r²SCAN+D3(BJ) run on C₂H₁₂Tl₂N₂ in P2₁/c (remark: doubtful) finished: cell parameter along the c axis = 11.46 Å, conventional-cell β = 114.4 °
DFT-r2SCAN run on PtAgRbF₆ in P312 (remark: doubtful: two programs disagree under PBEsol) finished: cell parameter along the c axis = 5.481 Å